DFT results

formula	space group	system	functional	volume per atom [A^3/atom]
NbW2S4Te2	No. 8	at 4.5 GPa	r2SCAN+rVV10	19.4
NbB2	No. 141	-	MACE-MPA-0 (machine-learned potential)	9.4
PtCd3	No. 123	-	PBEsol	18.7
Ba3GeO5	P-43m	-	MACE-MPA-0 (machine-learned potential)	20.0